1. a-Al2O3 on a-InGaZnO4, Al atom (bonded to 3 O at 1.72 to 1.87 Å and 1 N at 1.82 Å; bonded to the added N; 2.0 Å into the amorphous Al2O3 from the interface) at an O vacancy with added N (charge -1; 1.8 Å into the amorphous Al2O3 from the interface) in a stack: HSE06 ΔSCF (remark: atoms' shifts narrowly missed their lab check; one small model of the interface; the frozen core made Al's shifts 12% off in test molecules) Al 2p binding energy shift with respect to the same atom without the defect -1.10 eV
2. wurtzite AlN (P63mc), Li on Al's site next to interstitial H, charge -1, atom: Al with 4 N at 1.84 to 1.92 Å and 1 Li at 2.57 Å, 2.6 Å from the defect: PBEsol ΔSCF on r2SCAN geometries (remark: such values missed their lab check, which had only other elements) ΔEB(Al 2p) relative to the perfect crystal -0.69 eV
3. Al2O3/Al0.25Ga0.75N(0001), Al atom (bonded to 5 O at 1.81 to 1.98 Å and 1 F at 2.10 Å; bonded to the added F; 1.8 Å into the amorphous Al2O3 from the interface at the Ga face (0001) of Al0.25Ga0.75N) at an O vacancy with added F (charge +1; 0.8 Å into the amorphous Al2O3 from the interface at the Ga face (0001) of Al0.25Ga0.75N) in a stack: HSE06 ΔSCF (remark: atoms' shifts narrowly missed their lab check; one small model of the interface; the glass has partly ordered; the frozen core made Al's shifts 12% off in test molecules; includes this model's interface dipole) Al 2p XPS chemical shift relative to the average binding energy inside defect-free Al0.25Ga0.75N 1.70 eV
4. monoclinic hafnium oxide, Ta substitutional on Hf paired with an Al substitutional on Hf (Ta_{Hf}–Al_{Hf}), charge 0, atom: Al with 6 O at 1.85 to 2.07 Å, part of the defect: r2SCAN ΔSCF (remark: such values missed their lab check, which had only other elements) Al 2p core-level binding energy shift relative to substitutional Al on the Hf site in charge state -1 0.16 eV, initial-state term of ΔEB(Al 2p) (reference: Al on the Hf site, defect charge -1) 0.16 eV, Al 2p XPS shift due to final-state effects (referenced to aluminum substituting for hafnium in the -1 charge state) 0.00 eV